Calculations on the manganese cobalt gallium germanide Mn4Co8Ga3Ge (space group R-3m, rhombohedral) with r2SCAN yield an average volume of manganese atoms by Bader partitioning of 10.2 Å3, an average volume of cobalt atoms by Bader partitioning of 11.8 Å3, an average volume of gallium atoms by Bader partitioning of 11.6 Å3 and an average volume of germanium atoms by Bader partitioning of 13.1 Å3. Calculations on C8H10KNO6S (space group P-1, triclinic) with r2SCAN+rVV10 yield an average volume of potassium atoms by Bader partitioning of 19.3 Å3, an average volume of carbon atoms by Bader partitioning of 9.6 Å3, an average volume of oxygen atoms by Bader partitioning of 16.8 Å3, an average volume of nitrogen atoms by Bader partitioning of 14.5 Å3, an average volume of hydrogen atoms by Bader partitioning of 5.1 Å3 and an average volume of sulfur atoms by Bader partitioning of 3.9 Å3. Calculations on the sodium radium bromide Na4RaBr6 (space group Cmcm, orthorhombic) with r2SCAN+rVV10 yield an average volume of sodium atoms by Bader partitioning of 9.6 Å3, an average volume of radium atoms by Bader partitioning of 30.9 Å3 and an average volume of bromine atoms by Bader partitioning of 41.5 Å3. With r2SCAN, we obtain for V2CuZn intermetallic (space group Pmma, orthorhombic) an average volume of vanadium atoms by Bader partitioning of 12.2 Å3, an average volume of copper atoms by Bader partitioning of 13.7 Å3 and an average volume of zinc atoms by Bader partitioning of 13.4 Å3.